Computed values

LiBiCu2O4 in P4/nmm, no. 129 by r²SCAN+U => number of electrons in occupied 6s states per Bi atom 1.6, Bi 6s-band center vs. VBM (occupied states) -8.90 eV, number of electrons in occupied 6p states per Bi atom 1.6, Bi 6p-band center vs. VBM (occupied states) -3.57 eV, number of electrons in occupied 3d states per Cu atom 9.2, Cu 3d-band center vs. VBM (occupied states) -3.87 eV
C3H8N2O6Zn in P212121, no. 19 by r²SCAN+rVV10 => number of electrons in occupied 2p states per C atom 1.9, C 2p-band center vs. VBM (occupied states) -6.30 eV, number of electrons in occupied 2p states per O atom 4.8, O 2p-band center vs. VBM (occupied states) -3.51 eV
Rb3SnBiSb2 in Cm, no. 8 by r²SCAN+rVV10 => number of electrons in occupied 5p states per Sb atom 3.6, occupied Sb 5p band center relative to the Fermi level -2.73 eV
Y3Ag2Zn4 in C2/m, no. 12 by r2SCAN => number of electrons in occupied 4d states per Y atom 2.4, occupied Y 4d band center relative to the Fermi level -1.93 eV, number of electrons in occupied 4d states per Ag atom 9.8, occupied Ag 4d band center relative to the Fermi level -5.21 eV, number of electrons in occupied 3d states per Zn atom 9.9, occupied Zn 3d band center relative to the Fermi level -7.25 eV